{"formula": "a shorted capacitor of tetragonal (P42/nmc) HfO2 (100) between O-ended IrO2(100) electrodes", "case": "8 cation planes thick, clamped to the polar phase's lattice, pseudocubic indices, fourfold axis in the plane along the polar phase's long axis, rutile IrO2 strained to fit the film, abrupt single-domain model, at the narrower of its two interfaces", "xc": "r2SCAN+rVV10", "remark": "not checked against measurements; the electrode is strained by up to 5.1%; the film didn't stay uniform, so its phase and any polarization are only the starting ones; an electrode reconstructed; the film reconstructed here", "areal density of contacts from the film's Hf to the electrode's Ir [per nm²]": 15.3, "shortest length of contacts from the film's Hf to the electrode's Ir [Å]": 2.78, "mean length of contacts from the film's Hf to the electrode's Ir [Å]": 3.39}